First-principles data

Q: What does DFT-r2SCAN give for interstitial Cl (Clᵢ) diffusion in copper dialuminide (CuAl₂) (space group I4/mcm, No. 140) (remark: not checked against measurements)?
A: The migration barrier for diffusion along [001] (without zero-point energy) is 1.15 eV and the migration barrier for diffusion along [001] (with zero-point energy) is 1.13 eV.